Calculated properties

| compound | space group | method | energy above hull [meV/atom] | cohesive energy [eV/atom] | density [g/cm³] | formation energy with spin-orbit coupling [eV/atom] |
|---|---|---|---|---|---|---|
| Li2IrO3 | C2/c | r2SCAN | 0.0 | 4.69 | 7.94 | -1.571 |